First-principles data

When a (100)-oriented surface of Pt4Ni5 (space group No. 139) (3.9 Å thin film) is calculated with HSE06, the theoretical band gap is 0.00 eV.

When a (110)-oriented surface of Nb6CP2 (space group No. 12) (9.5 Å thin film) is calculated with HSE06, the theoretical band gap is 0.00 eV.

We ran HSE06 on a (100)-oriented surface of ordered Rb0.5Li0.5Br (space group No. 71) (10.7 Å thin film) and found that its theoretical band gap is 5.02 eV.

When a (100)-oriented surface of Sr2ScO3Cl (space group No. 129) (10.2 Å thin film) is calculated with HSE06, the theoretical band gap is 3.87 eV.

When a (11-20)-oriented surface of Zr2Ni3Sn2 (space group No. 160) (4.3 Å thin film) is calculated with PBEsol, the theoretical band gap is 0.00 eV.

When the (10-11) surface of Cu2SnP2 (space group P-3m1) (11.8 Å film) is calculated with SOGGA, the theoretical band gap is 0.00 eV.

When a (100)-oriented surface of Fr5HF4 (space group No. 87) (9.7 Å thin film) is calculated with TASK (remark: doubtful: the result may have an error that comes from the set-up or the analysis), the theoretical band gap is 2.87 eV.

We ran PBEsol on Al3AsP2 (space group No. 9) and found that its theoretical band gap is 1.38 eV.

When ordered Zr0.75Ti0.25S2 (space group No. 166) is calculated with rVV10, the theoretical band gap is 0.45 eV.

We ran HSE06 on a (100)-oriented surface of BaCaSb (space group No. 129) (9.9 Å thin film) and found that its theoretical band gap is 0.00 eV.

When CrMoC (space group Ima2) is calculated with LAK, the theoretical band gap is 0.00 eV.

We ran rVV10 on a sheet of PdNb2S4Se2 (space group No. 12) (1L nanosheet) and found that its theoretical band gap is 0.00 eV.